{"compound": "C-site vacancy in the interface region of SiO₂ on a 4H-SiC(112̄0) substrate", "system": "in 4H-SiC, 0.7 Å from interface 1, site coordinated by 4 Si", "method": "HISS", "remark": "one site in one model; shallow levels aren't counted; the defect moves or rebonds away from this site; includes a wider rearrangement of the stack", "lowest-formation-energy charge state with the Fermi level at the valence band edge of 4H-SiC [e]": 2, "stable charge state at the CBM of 4H-SiC [e]": -2}